Computed values

HgBe<sub>3</sub>S<sub>3</sub>Se [No. 160]
functional: DD-r2SCANH
calculated direct band gap: 2.631 eV